| Crystal | System | Method | Result |
|---|---|---|---|
| clean GaAs(111)B-2×2 | neutral In atom on Ga's site, 1.66 nm² cell | r2SCAN+rVV10 | mean length of the In atom's bonds to the host (in the second atomic layer) 2.63 Å; mean length of the In atom's bonds to the host (in the fourth atomic layer) 2.60 Å; mean length of the In atom's bonds to the host (in the sixth atomic layer) 2.59 Å |
| H-covered AlN(0001)-2×2 with N adatoms | neutral In atom on Al's site, in-plane supercell area of 1.00 nm² | r2SCAN+rVV10 | mean length of the In atom's bonds to the host (in the top atomic layer (a covered site)) 2.12 Å; mean length of the In atom's bonds to the host (in the top atomic layer (a site that bears an adatom)) 2.17 Å; mean length of the In atom's bonds to the host (in the third atomic layer) 2.18 Å; mean length of the In atom's bonds to the host (in the fifth atomic layer) 2.10 Å |
| H-covered (000-1) surface of GaN | neutral In atom on Ga's site, H coverage of 3/4 monolayer, surface supercell of 1.05 nm² | r2SCAN+rVV10 | mean length of the In atom's bonds to the host (in the second atomic layer) 2.11 Å; mean length of the In atom's bonds to the host (in the fourth atomic layer) 2.11 Å; mean length of the In atom's bonds to the host (in the sixth atomic layer) 2.10 Å |